Relaxed structures from a DFT study of Sn on Si's site at the C core of the basal 90° Shockley partial in SiC (P63mc)

They can include metastable forms and reference structures, such as a clean host or a free molecule. Learned potentials proposed many of the starting structures, and made any amorphous part.

The defect in the dipole's cell (C448Si447Sn), relaxed in r2SCAN:
896
Lattice="19.5304 -20.1947 -1.4829 17.7455 20.1947 1.5496 0 0 12.3107" pbc="T T T"
C 7.013 -2.986 -0.087
Si 5.336 -2.258 -0.106
C 19.088 -17.971 -0.033
Si 20.881 -17.346 -0.03
C 20.98 -15.451 -0.012
C 15.688 -15.425 -0.017
Si 17.461 -14.802 -0.011
Si 22.773 -14.825 -0.005
C 17.499 -12.908 0.011
C 22.813 -12.918 0.022
Si 15.736 -12.277 0.012
Si 21.04 -12.284 0.02
C 10.43 -10.418 0.022
C 15.737 -10.397 0.031
C 21.052 -10.389 0.039
Si 13.964 -9.78 0.032
Si 19.272 -9.759 0.04
Si 24.62 -9.741 0.049
C 8.649 -7.955 0.003
Si 10.422 -7.361 0.036
C 31.813 -5.315 0.025
Si 6.936 -4.859 -0.036
Si 28.18 -4.572 0.035
C 33.735 -2.812 -0.011
C 28.169 -2.6 -0.001
Si 31.967 -2.15 -0.026
Si 26.39 -12.298 0.051
C 26.402 -10.384 0.054
C 13.943 -7.902 0.05
C 19.251 -7.863 0.06
C 24.616 -7.825 0.064
C 29.975 -7.82 0.052
Si 15.697 -7.26 0.059
Si 21.022 -7.228 0.066
Si 26.4 -7.173 0.066
C 10.415 -5.513 0.059
C 15.646 -5.376 0.085
C 20.969 -5.337 0.088
C 26.384 -5.252 0.08
Si 12.141 -4.822 0.084
Si 17.393 -4.728 0.09
Si 22.738 -4.691 0.095
C 12.088 -2.938 0.132
C 17.279 -2.835 0.115
C 22.621 -2.798 0.125
Si 15.484 -2.22 0.124
Si 20.794 -2.186 0.119
Si 26.225 -2.074 0.131
C 20.578 -0.303 0.138
Si 18.772 0.323 0.129
Si 10.324 -2.415 0.158
C 15.259 -0.335 0.152
Si 13.432 0.277 0.198
Si 24.048 0.37 0.195
C 25.842 -0.219 0.3
C 9.902 -0.583 0.459
C 8.316 -0.596 1.12
C 29.62 -0.194 1.3
C 4.438 -2.878 1.444
Si 7.896 -2.414 1.446
Si 2.713 -2.217 1.447
C 2.929 -0.32 1.407
Si 4.759 0.29 1.361
Si 31.409 0.386 1.422
C 4.938 2.183 1.422
Si 18.236 -17.333 1.506
C 23.657 -15.47 1.529
C 18.326 -15.441 1.525
Si 14.832 -14.777 1.525
Si 20.108 -14.811 1.53
C 14.857 -12.895 1.547
Si 13.092 -12.273 1.549
Si 7.768 -7.355 1.536
C 7.781 -5.5 1.519
C 30.998 -2.758 1.527
Si 34.668 -2.186 1.522
Si 29.208 -2.05 1.498
C 34.875 -0.293 1.486
Si 36.677 0.332 1.498
C 31.583 2.274 1.495
Si 6.793 2.76 1.471
Si 33.356 2.881 1.509
Si 28.165 3.02 1.523
C 6.823 4.678 1.492
C 28.179 4.868 1.539
Si 29.948 5.45 1.536
Si 10.433 10.445 1.545
Si 15.778 10.407 1.549
C 15.801 12.309 1.528
C 21.1 12.281 1.532
Si 17.585 12.93 1.525
Si 22.872 12.884 1.533
Si 12.243 12.977 1.527
C 17.644 14.822 1.503
C 22.909 14.76 1.508
Si 19.434 15.447 1.499
Si 14.099 15.485 1.5
C 19.55 17.343 1.468
Si 17.807 17.992 1.467
C 20.15 -12.912 1.554
C 25.489 -12.941 1.577
Si 18.382 -12.282 1.554
Si 23.713 -12.292 1.566
C 13.089 -10.407 1.566
C 18.388 -10.393 1.574
C 23.726 -10.386 1.582
Si 11.314 -9.809 1.564
Si 16.614 -9.765 1.575
Si 21.943 -9.752 1.582
Si 27.294 -9.74 1.595
C 11.304 -7.948 1.575
C 16.589 -7.876 1.595
C 21.929 -7.849 1.601
C 27.298 -7.813 1.601
Si 13.055 -7.3 1.591
Si 18.352 -7.243 1.602
Si 23.707 -7.206 1.607
Si 29.081 -7.166 1.589
C 13.021 -5.427 1.618
C 18.296 -5.355 1.625
C 23.665 -5.308 1.627
C 29.093 -5.232 1.575
Si 9.547 -4.928 1.601
Si 14.754 -4.754 1.628
Si 20.054 -4.713 1.631
Si 30.925 -4.658 1.561
Si 25.445 -4.643 1.63
C 15.944 2.201 1.649
C 21.251 2.229 1.645
C 26.43 2.389 1.637
Si 17.705 2.837 1.639
Si 22.988 2.876 1.644
C 12.244 4.673 1.605
C 17.618 4.726 1.61
C 22.923 4.76 1.609
Si 8.631 5.292 1.56
Si 14.026 5.333 1.603
Si 19.382 5.365 1.606
Si 24.665 5.43 1.594
C 8.637 7.227 1.553
C 13.996 7.241 1.578
C 19.341 7.257 1.582
C 24.644 7.299 1.576
C 29.955 7.319 1.557
Si 12.208 7.866 1.57
Si 17.561 7.879 1.577
Si 22.87 7.893 1.578
Si 28.181 7.919 1.561
C 12.209 9.781 1.55
C 17.552 9.77 1.555
C 22.857 9.764 1.561
Si 21.09 10.395 1.554
Si 26.398 10.377 1.564
C 9.565 -3.102 1.667
C 14.655 -2.861 1.661
C 19.936 -2.82 1.655
C 25.351 -2.744 1.667
Si 12.872 -2.263 1.681
Si 18.128 -2.202 1.655
Si 23.487 -2.155 1.668
C 17.923 -0.317 1.669
C 23.22 -0.278 1.72
Si 16.111 0.308 1.682
Si 21.42 0.338 1.681
C 10.539 2.084 1.662
Si 12.32 2.769 1.654
C 12.584 -0.38 1.764
Si 10.715 0.181 1.894
Si 26.623 0.544 1.881
Si 7.496 0.197 2.749
Si 28.831 0.548 2.804
C 5.621 -0.364 2.872
C 19.099 -17.97 3.039
Si 20.898 -17.346 3.039
Si 6.935 -4.861 3.044
C 7.012 -2.99 2.994
Si 5.335 -2.258 2.971
C 32.235 -0.263 2.975
Si 2.071 0.32 2.955
Si 34.032 0.349 3.019
C 7.691 2.099 2.988
C 2.237 2.213 2.978
C 34.199 2.239 3.046
C 29.007 2.394 3.04
Si 4.054 2.826 2.973
Si 30.765 2.943 3.042
Si 5.932 5.335 3.034
C 14.976 14.841 3.043
C 20.29 14.804 3.042
Si 22.071 15.419 3.038
Si 16.778 15.464 3.038
C 16.893 17.361 3.012
C 20.982 -15.45 3.064
C 15.687 -15.425 3.06
Si 17.46 -14.801 3.066
Si 22.776 -14.826 3.072
C 17.498 -12.907 3.088
C 22.814 -12.92 3.099
Si 15.736 -12.276 3.09
Si 21.041 -12.285 3.097
Si 26.391 -12.311 3.123
C 10.43 -10.418 3.1
C 15.736 -10.397 3.109
C 21.053 -10.389 3.116
C 26.401 -10.392 3.129
Si 13.964 -9.781 3.109
Si 19.273 -9.759 3.117
Si 24.621 -9.744 3.126
C 8.65 -7.956 3.081
C 13.943 -7.902 3.128
C 19.251 -7.863 3.137
C 24.617 -7.827 3.142
C 29.975 -7.822 3.128
Si 10.422 -7.362 3.115
Si 15.697 -7.26 3.137
Si 21.023 -7.229 3.143
Si 26.4 -7.173 3.143
C 10.416 -5.515 3.139
C 31.813 -5.315 3.103
Si 28.179 -4.572 3.112
C 33.735 -2.812 3.067
C 28.169 -2.6 3.077
Si 31.967 -2.149 3.052
Si 9.554 2.69 3.143
C 9.532 4.626 3.118
C 14.941 4.71 3.148
C 20.278 4.737 3.15
C 25.546 4.831 3.134
C 30.811 4.816 3.069
Si 11.325 5.297 3.133
Si 16.714 5.353 3.144
Si 22.032 5.381 3.144
Si 27.301 5.465 3.089
C 11.313 7.222 3.11
C 16.674 7.252 3.12
C 21.997 7.266 3.12
C 27.296 7.325 3.098
Si 9.533 7.869 3.094
Si 14.888 7.873 3.114
Si 20.222 7.882 3.117
Si 25.521 7.91 3.111
C 9.539 9.793 3.083
C 14.884 9.773 3.092
C 20.209 9.766 3.097
C 25.512 9.77 3.104
Si 13.107 10.418 3.086
Si 18.44 10.403 3.09
Si 23.739 10.383 3.097
C 13.128 12.33 3.068
C 18.458 12.298 3.068
C 23.74 12.256 3.077
Si 14.921 12.944 3.064
Si 20.235 12.916 3.066
C 15.646 -5.376 3.162
C 20.969 -5.338 3.165
C 26.384 -5.252 3.157
Si 12.141 -4.823 3.162
Si 17.394 -4.728 3.168
Si 22.738 -4.691 3.172
C 12.088 -2.938 3.21
C 17.28 -2.836 3.192
C 22.621 -2.798 3.202
Si 10.324 -2.414 3.233
Si 15.485 -2.22 3.202
Si 20.794 -2.186 3.197
Si 26.225 -2.074 3.209
C 15.261 -0.335 3.23
C 20.578 -0.303 3.216
Si 18.773 0.323 3.206
C 13.259 2.169 3.201
C 18.61 2.215 3.182
C 23.867 2.26 3.19
Si 15.029 2.818 3.185
Si 20.36 2.851 3.179
Si 25.57 2.97 3.174
Si 13.435 0.277 3.276
Si 24.047 0.37 3.273
C 25.841 -0.219 3.377
C 9.902 -0.58 3.53
C 8.314 -0.568 4.177
C 29.619 -0.194 4.378
Si 4.76 0.29 4.439
C 4.437 -2.879 4.521
Si 7.893 -2.401 4.517
Si 2.713 -2.216 4.524
C 2.931 -0.32 4.485
Si 31.409 0.386 4.499
C 4.937 2.183 4.503
Si 6.781 2.764 4.512
C 19.554 17.348 4.543
Si 17.81 17.994 4.544
C 18.005 19.89 4.517
Si 18.236 -17.333 4.577
C 23.657 -15.47 4.607
C 18.326 -15.441 4.601
Si 14.832 -14.777 4.603
Si 20.108 -14.81 4.606
C 14.857 -12.895 4.625
C 20.15 -12.911 4.63
Si 13.092 -12.273 4.627
Si 18.382 -12.282 4.631
Si 23.713 -12.292 4.643
C 13.089 -10.408 4.644
Si 11.314 -9.81 4.642
Si 7.769 -7.356 4.614
C 7.782 -5.502 4.596
Si 30.925 -4.658 4.638
C 30.998 -2.758 4.604
Si 34.669 -2.186 4.599
Si 29.208 -2.05 4.575
C 34.878 -0.292 4.562
Si 36.681 0.332 4.574
C 31.582 2.274 4.573
Si 33.354 2.882 4.586
Si 28.165 3.02 4.601
C 6.822 4.676 4.571
C 28.179 4.868 4.616
Si 8.629 5.287 4.638
Si 29.948 5.45 4.614
C 8.638 7.221 4.632
C 29.955 7.319 4.634
Si 12.207 7.865 4.646
Si 28.181 7.919 4.638
C 12.209 9.78 4.627
C 17.552 9.77 4.633
C 22.857 9.764 4.638
Si 10.432 10.442 4.62
Si 15.778 10.408 4.627
Si 21.09 10.395 4.632
Si 26.398 10.376 4.642
C 15.801 12.31 4.606
C 21.1 12.281 4.61
Si 17.585 12.931 4.603
Si 22.872 12.883 4.611
Si 12.243 12.976 4.604
C 17.645 14.823 4.58
C 22.909 14.759 4.586
Si 19.435 15.45 4.575
Si 14.099 15.485 4.578
C 25.489 -12.942 4.653
C 18.388 -10.393 4.651
C 23.726 -10.386 4.66
Si 16.614 -9.765 4.652
Si 21.943 -9.753 4.66
Si 27.294 -9.74 4.669
C 11.304 -7.949 4.653
C 16.589 -7.876 4.673
C 21.929 -7.849 4.679
C 27.298 -7.813 4.677
Si 13.055 -7.301 4.669
Si 18.353 -7.243 4.679
Si 23.707 -7.206 4.683
Si 29.081 -7.166 4.665
C 13.022 -5.427 4.696
C 18.296 -5.355 4.702
C 23.665 -5.308 4.704
C 29.093 -5.232 4.653
Si 9.545 -4.924 4.678
Si 14.754 -4.754 4.706
Si 20.055 -4.713 4.708
Si 25.445 -4.643 4.707
C 9.561 -3.094 4.743
C 14.655 -2.861 4.738
C 19.936 -2.82 4.732
C 25.351 -2.744 4.745
Si 18.128 -2.202 4.733
Si 23.487 -2.155 4.746
C 17.924 -0.317 4.747
C 10.521 2.082 4.724
C 15.948 2.201 4.726
C 21.251 2.229 4.723
C 26.43 2.389 4.714
Si 12.314 2.768 4.724
Si 17.708 2.837 4.717
Si 22.988 2.876 4.722
C 12.242 4.672 4.681
C 17.619 4.726 4.688
C 22.923 4.76 4.687
Si 14.025 5.332 4.68
Si 19.383 5.365 4.684
Si 24.665 5.43 4.672
C 13.995 7.24 4.655
C 19.342 7.257 4.66
C 24.644 7.299 4.654
Si 17.561 7.879 4.655
Si 22.87 7.893 4.655
Si 12.872 -2.263 4.758
C 12.584 -0.38 4.841
C 23.22 -0.278 4.798
Si 16.113 0.308 4.759
Si 21.42 0.338 4.759
Si 10.712 0.18 4.969
Si 26.623 0.544 4.959
Si 7.498 0.198 5.815
C 5.622 -0.364 5.949
Si 28.831 0.548 5.881
Si 5.334 -2.259 6.048
Si 2.071 0.32 6.033
C 7.691 2.099 6.018
C 19.088 -17.971 6.111
Si 20.88 -17.346 6.108
C 20.98 -15.451 6.14
C 15.688 -15.425 6.138
Si 17.461 -14.802 6.143
Si 22.774 -14.824 6.149
Si 6.934 -4.862 6.119
C 7.009 -2.992 6.064
C 33.735 -2.812 6.144
Si 31.967 -2.149 6.129
C 32.235 -0.263 6.051
Si 34.032 0.349 6.095
C 2.236 2.213 6.055
C 34.199 2.239 6.12
C 29.007 2.394 6.118
Si 4.054 2.826 6.051
Si 30.765 2.943 6.12
C 30.811 4.816 6.147
Si 5.932 5.334 6.111
C 13.128 12.33 6.146
C 18.458 12.298 6.145
Si 14.921 12.945 6.141
Si 20.235 12.916 6.144
C 14.976 14.841 6.12
C 20.289 14.805 6.119
Si 22.07 15.418 6.116
Si 16.779 15.465 6.115
C 16.895 17.362 6.089
C 17.499 -12.908 6.166
C 22.813 -12.918 6.175
Si 15.736 -12.277 6.167
Si 21.04 -12.284 6.173
Si 26.39 -12.298 6.194
C 10.43 -10.418 6.178
C 15.737 -10.397 6.187
C 21.052 -10.389 6.194
C 26.402 -10.384 6.203
Si 13.964 -9.781 6.187
Si 19.272 -9.759 6.195
Si 24.62 -9.741 6.203
C 8.65 -7.956 6.159
C 13.943 -7.902 6.206
C 19.251 -7.863 6.215
C 24.616 -7.825 6.219
C 29.975 -7.82 6.205
Si 10.422 -7.362 6.191
Si 15.697 -7.26 6.215
Si 21.022 -7.228 6.22
Si 26.4 -7.173 6.22
C 10.415 -5.513 6.215
C 15.646 -5.376 6.24
C 20.969 -5.337 6.242
C 26.384 -5.252 6.235
C 31.813 -5.315 6.18
Si 12.142 -4.823 6.239
Si 17.394 -4.728 6.245
Si 22.738 -4.691 6.25
Si 28.18 -4.572 6.19
C 28.169 -2.6 6.155
Si 9.555 2.69 6.211
C 9.531 4.626 6.196
C 14.941 4.71 6.225
C 20.278 4.737 6.228
C 25.546 4.831 6.212
Si 11.325 5.296 6.21
Si 16.714 5.354 6.221
Si 22.032 5.381 6.222
Si 27.301 5.465 6.166
C 11.313 7.221 6.187
C 16.674 7.252 6.197
C 21.997 7.266 6.198
C 27.296 7.325 6.176
Si 9.533 7.868 6.172
Si 14.888 7.873 6.191
Si 20.222 7.882 6.195
Si 25.521 7.91 6.188
C 9.539 9.793 6.159
C 14.884 9.773 6.169
C 20.209 9.766 6.174
C 25.512 9.77 6.182
Si 13.107 10.418 6.163
Si 18.44 10.403 6.168
Si 23.739 10.383 6.174
C 23.74 12.255 6.155
C 12.09 -2.939 6.286
C 17.28 -2.836 6.27
C 22.621 -2.798 6.28
Si 10.327 -2.415 6.31
Si 15.485 -2.22 6.279
Si 20.794 -2.186 6.274
Si 26.225 -2.074 6.286
C 15.261 -0.335 6.307
C 20.578 -0.303 6.294
Si 18.773 0.323 6.284
C 13.262 2.169 6.271
C 18.61 2.215 6.261
C 23.867 2.26 6.267
Si 15.031 2.818 6.258
Si 20.36 2.851 6.257
Si 25.57 2.97 6.251
Si 13.436 0.277 6.351
Si 24.047 0.37 6.35
C 25.841 -0.219 6.455
C 9.905 -0.583 6.606
C 8.32 -0.587 7.234
C 29.62 -0.194 7.455
Si 4.76 0.289 7.517
Si 6.793 2.758 7.55
C 4.437 -2.879 7.599
Si 7.894 -2.41 7.584
Si 2.712 -2.217 7.602
C 2.929 -0.321 7.564
C 34.875 -0.292 7.639
Si 36.677 0.332 7.649
Si 31.409 0.386 7.577
C 4.938 2.182 7.583
C 19.554 17.347 7.621
Si 17.81 17.994 7.621
C 18.005 19.89 7.595
Si 18.237 -17.334 7.657
C 23.657 -15.469 7.685
C 18.326 -15.442 7.679
Si 14.832 -14.778 7.68
Si 20.108 -14.812 7.684
C 14.857 -12.895 7.703
C 20.151 -12.912 7.708
C 25.481 -12.909 7.718
Si 13.092 -12.273 7.704
Si 18.383 -12.283 7.709
Si 23.707 -12.279 7.718
C 13.089 -10.408 7.722
C 18.389 -10.394 7.729
C 23.722 -10.377 7.737
Si 11.314 -9.809 7.72
Si 16.614 -9.765 7.73
Si 21.94 -9.748 7.737
Si 27.293 -9.738 7.748
C 11.304 -7.948 7.731
Si 7.768 -7.355 7.691
Si 13.055 -7.3 7.747
Si 29.081 -7.166 7.743
C 7.781 -5.5 7.674
C 29.093 -5.232 7.73
Si 30.925 -4.658 7.716
C 30.998 -2.758 7.682
Si 34.668 -2.186 7.676
Si 29.208 -2.05 7.653
C 31.583 2.274 7.65
Si 33.356 2.881 7.663
Si 28.165 3.02 7.679
C 6.822 4.676 7.652
C 28.179 4.868 7.694
Si 8.63 5.291 7.716
Si 24.665 5.43 7.75
Si 29.948 5.45 7.692
C 8.637 7.226 7.711
C 13.996 7.241 7.732
C 19.341 7.257 7.737
C 24.644 7.299 7.731
C 29.955 7.319 7.712
Si 12.208 7.866 7.723
Si 17.561 7.879 7.733
Si 22.87 7.893 7.733
Si 28.181 7.919 7.716
C 12.209 9.78 7.704
C 17.552 9.77 7.711
C 22.857 9.764 7.716
Si 10.433 10.445 7.696
Si 15.778 10.407 7.705
Si 21.09 10.394 7.71
Si 26.399 10.377 7.719
C 15.801 12.31 7.683
C 21.1 12.28 7.687
Si 17.585 12.931 7.68
Si 22.872 12.883 7.688
Si 12.243 12.977 7.681
C 17.645 14.823 7.658
C 22.908 14.758 7.664
Si 19.435 15.45 7.653
Si 14.099 15.485 7.655
C 16.589 -7.876 7.75
C 21.927 -7.846 7.756
C 27.297 -7.812 7.756
Si 18.352 -7.242 7.757
Si 23.707 -7.205 7.761
C 13.021 -5.427 7.774
C 18.296 -5.355 7.78
C 23.665 -5.307 7.782
Si 9.546 -4.925 7.755
Si 14.755 -4.754 7.783
Si 20.054 -4.713 7.786
Si 25.446 -4.643 7.785
C 9.563 -3.096 7.819
C 14.656 -2.861 7.816
C 19.936 -2.82 7.81
C 25.351 -2.744 7.823
Si 12.873 -2.264 7.835
Si 18.128 -2.202 7.81
Si 23.487 -2.155 7.823
C 17.924 -0.317 7.825
Si 16.111 0.308 7.837
Si 21.42 0.338 7.837
C 10.55 2.083 7.785
C 15.944 2.201 7.805
C 21.251 2.229 7.801
C 26.43 2.389 7.792
Si 12.326 2.769 7.794
Si 17.706 2.837 7.795
Si 22.988 2.876 7.8
C 12.245 4.673 7.758
C 17.618 4.726 7.766
C 22.923 4.76 7.765
Si 14.027 5.333 7.757
Si 19.382 5.365 7.762
C 12.587 -0.381 7.917
C 23.22 -0.278 7.875
Si 10.721 0.182 8.04
Si 26.623 0.544 8.037
Si 7.52 0.17 8.866
C 5.623 -0.362 9.026
Si 28.832 0.548 8.959
C 7.795 2.034 8.958
C 7.014 -2.983 9.144
Si 5.335 -2.258 9.125
C 32.235 -0.263 9.129
Si 2.06 0.315 9.108
C 2.202 2.21 9.119
Si 4.003 2.822 9.11
C 19.091 -17.972 9.194
Si 20.885 -17.347 9.194
C 20.982 -15.451 9.219
C 15.688 -15.425 9.216
Si 17.461 -14.802 9.221
Si 22.775 -14.823 9.227
C 17.499 -12.908 9.244
Si 15.737 -12.277 9.245
C 8.65 -7.955 9.236
Si 6.936 -4.857 9.198
C 33.735 -2.812 9.222
C 28.169 -2.6 9.232
Si 31.967 -2.15 9.207
Si 34.032 0.348 9.173
C 34.2 2.238 9.199
C 29.007 2.394 9.195
Si 30.766 2.943 9.197
C 30.812 4.816 9.225
Si 5.924 5.382 9.175
Si 27.301 5.465 9.244
Si 9.538 7.881 9.246
C 9.541 9.8 9.235
C 14.884 9.773 9.247
Si 13.107 10.418 9.241
Si 18.439 10.402 9.246
C 13.127 12.33 9.223
C 18.458 12.298 9.223
C 23.74 12.256 9.232
Si 14.921 12.944 9.219
Si 20.235 12.916 9.221
C 14.976 14.841 9.198
C 20.29 14.804 9.196
Si 22.071 15.418 9.193
Si 16.778 15.464 9.192
C 16.893 17.361 9.165
C 22.816 -12.915 9.254
Si 21.041 -12.284 9.252
Si 26.39 -12.301 9.278
C 10.43 -10.418 9.255
C 15.737 -10.397 9.264
C 21.051 -10.388 9.272
C 26.4 -10.385 9.284
Si 13.964 -9.781 9.265
Si 19.272 -9.759 9.272
Si 24.619 -9.739 9.281
C 13.943 -7.902 9.283
C 19.25 -7.862 9.293
C 24.616 -7.824 9.297
C 29.974 -7.82 9.283
Si 10.422 -7.361 9.269
Si 15.697 -7.26 9.292
Si 21.022 -7.227 9.298
Si 26.4 -7.172 9.298
C 10.415 -5.512 9.294
C 15.646 -5.376 9.318
C 20.968 -5.337 9.32
C 26.384 -5.252 9.313
C 31.813 -5.315 9.258
Si 12.141 -4.822 9.316
Si 17.394 -4.728 9.323
Si 22.738 -4.691 9.328
Si 28.18 -4.572 9.268
C 17.28 -2.835 9.348
C 18.609 2.215 9.338
C 23.868 2.26 9.345
Si 9.583 2.683 9.263
Si 15.027 2.818 9.339
Si 20.36 2.851 9.335
Si 25.57 2.97 9.329
C 9.529 4.627 9.274
C 14.94 4.71 9.303
C 20.278 4.737 9.305
C 25.546 4.831 9.29
Si 11.326 5.297 9.286
Si 16.713 5.353 9.299
Si 22.032 5.381 9.299
C 11.315 7.223 9.264
C 16.674 7.252 9.275
C 21.997 7.266 9.276
C 27.296 7.325 9.253
Si 14.888 7.873 9.269
Si 20.221 7.882 9.273
Si 25.521 7.91 9.266
C 20.209 9.766 9.252
C 25.512 9.771 9.26
Si 23.739 10.383 9.252
C 12.087 -2.937 9.364
C 22.621 -2.798 9.358
Si 10.324 -2.412 9.387
Si 15.485 -2.22 9.357
Si 20.794 -2.186 9.352
Si 26.225 -2.074 9.364
C 15.26 -0.335 9.385
C 20.578 -0.303 9.372
Si 13.434 0.277 9.43
Si 18.772 0.323 9.362
Si 24.048 0.37 9.428
C 13.255 2.17 9.353
C 25.842 -0.219 9.533
C 9.904 -0.577 9.682
C 8.314 -0.56 10.331
C 29.62 -0.195 10.533
C 2.906 -0.341 10.641
Si 4.721 0.258 10.594
Si 18.237 -17.334 10.737
C 4.435 -2.877 10.677
Si 7.893 -2.397 10.672
Si 2.703 -2.227 10.68
Si 29.208 -2.05 10.731
C 34.875 -0.293 10.718
Si 36.677 0.331 10.729
Si 31.41 0.386 10.655
C 4.739 2.124 10.657
C 31.584 2.274 10.728
Sn 6.766 2.767 10.656
Si 33.357 2.881 10.741
C 6.827 4.878 10.732
C 17.643 14.822 10.735
C 22.909 14.761 10.741
Si 19.434 15.447 10.729
Si 14.099 15.485 10.733
C 19.55 17.342 10.696
Si 17.807 17.992 10.698
C 17.998 19.888 10.67
C 23.656 -15.47 10.762
C 18.326 -15.442 10.757
Si 14.832 -14.778 10.758
Si 20.108 -14.812 10.762
C 14.857 -12.895 10.78
C 20.151 -12.912 10.786
C 25.482 -12.91 10.823
Si 13.092 -12.273 10.782
Si 18.383 -12.283 10.787
Si 23.707 -12.279 10.802
C 13.089 -10.408 10.799
C 18.389 -10.394 10.807
C 23.722 -10.377 10.816
Si 11.314 -9.809 10.797
Si 16.614 -9.765 10.808
Si 21.94 -9.748 10.815
Si 27.293 -9.738 10.828
C 11.304 -7.949 10.808
C 16.589 -7.876 10.828
C 21.927 -7.846 10.834
C 27.297 -7.812 10.834
Si 7.769 -7.354 10.769
Si 13.055 -7.3 10.824
Si 18.352 -7.242 10.835
Si 23.707 -7.205 10.839
Si 29.081 -7.166 10.822
C 7.782 -5.499 10.751
C 29.093 -5.232 10.808
Si 9.545 -4.922 10.833
Si 30.925 -4.658 10.794
C 30.998 -2.758 10.76
Si 34.668 -2.186 10.754
Si 28.166 3.02 10.756
C 12.241 4.673 10.836
C 17.618 4.726 10.843
C 22.922 4.76 10.842
C 28.179 4.868 10.772
Si 8.649 5.335 10.795
Si 14.025 5.332 10.835
Si 19.382 5.365 10.839
Si 24.665 5.43 10.828
Si 29.948 5.45 10.769
C 13.995 7.24 10.811
C 8.654 7.254 10.788
C 19.341 7.257 10.815
C 24.644 7.299 10.809
C 29.955 7.319 10.79
Si 12.207 7.866 10.802
Si 17.561 7.879 10.81
Si 22.87 7.893 10.811
Si 28.181 7.919 10.794
C 12.208 9.781 10.782
C 17.552 9.77 10.788
C 22.857 9.764 10.794
Si 10.432 10.445 10.776
Si 15.778 10.407 10.782
Si 21.09 10.395 10.787
Si 26.398 10.377 10.797
C 15.8 12.309 10.761
C 21.101 12.281 10.765
Si 17.585 12.93 10.758
Si 22.872 12.884 10.766
Si 12.243 12.977 10.76
C 13.021 -5.427 10.851
C 18.296 -5.355 10.858
C 23.665 -5.307 10.86
Si 14.754 -4.754 10.861
Si 20.054 -4.713 10.864
Si 25.446 -4.643 10.863
C 9.561 -3.091 10.898
C 14.654 -2.861 10.894
C 19.935 -2.82 10.888
C 25.351 -2.744 10.9
Si 12.871 -2.263 10.913
Si 18.128 -2.202 10.888
Si 23.487 -2.155 10.901
C 17.923 -0.316 10.902
Si 16.11 0.308 10.915
Si 21.42 0.338 10.914
C 10.517 2.082 10.88
C 15.944 2.201 10.883
C 21.251 2.229 10.879
C 26.43 2.389 10.87
Si 12.311 2.768 10.879
Si 17.705 2.837 10.873
Si 22.988 2.876 10.877
C 12.582 -0.38 10.996
C 23.22 -0.278 10.953
Si 10.71 0.181 11.124
Si 26.623 0.544 11.114
Si 7.515 0.178 12.007
Si 28.832 0.548 12.037
C 5.622 -0.36 12.103
C 32.235 -0.263 12.207
Si 2.06 0.315 12.191
C 2.203 2.21 12.225
Si 4.004 2.821 12.222
C 16.893 17.361 12.244
Si 34.032 0.348 12.252
C 34.2 2.238 12.278
C 29.007 2.394 12.273
Si 30.766 2.943 12.275
C 30.812 4.816 12.303
Si 5.923 5.381 12.284
Si 27.301 5.465 12.322
C 11.315 7.224 12.344
C 27.296 7.325 12.331
Si 9.539 7.882 12.33
Si 14.887 7.873 12.346
Si 25.521 7.911 12.344
C 9.541 9.801 12.318
C 14.884 9.773 12.325
C 20.209 9.766 12.33
C 25.512 9.771 12.337
Si 13.107 10.418 12.319
Si 18.439 10.403 12.324
Si 23.739 10.383 12.33
C 13.127 12.33 12.301
C 18.458 12.298 12.301
C 23.74 12.256 12.31
Si 14.921 12.944 12.297
Si 20.235 12.916 12.299
C 14.976 14.841 12.276
C 20.289 14.805 12.275
Si 22.071 15.419 12.271
Si 16.778 15.463 12.271
C 7.784 2.03 12.352
C 13.252 2.17 12.432
C 18.609 2.215 12.416
C 23.868 2.26 12.423
Si 9.581 2.684 12.398
Si 15.025 2.818 12.416
Si 20.36 2.851 12.412
Si 25.57 2.97 12.407
C 9.533 4.63 12.351
C 14.94 4.71 12.381
C 20.278 4.737 12.383
C 25.546 4.831 12.367
Si 11.326 5.299 12.367
Si 16.713 5.353 12.377
Si 22.032 5.381 12.377
C 16.674 7.252 12.352
C 21.997 7.266 12.353
Si 20.221 7.882 12.35
C 17.998 19.888 13.752
